DFT results

an As dangling bond (backed by one As, one Ga and one In) near the interface of Al2O3 on As-terminated In0.5Ga0.5As(001), 1.4 Å into the In0.5Ga0.5As from interface 2, the lower As-terminated (001) face of In0.5Ga0.5As against Al2O3, total charge 0, reaction: As-H → bare As + H in a nearby bond; RPBE (remark: one path at one site in one model; the bonds that change differ from those named; not checked against measurements); energy of the transition state relative to the neutral passivated site alone: 0.71 eV; energy of the final state relative to the neutral passivated site alone: -0.51 eV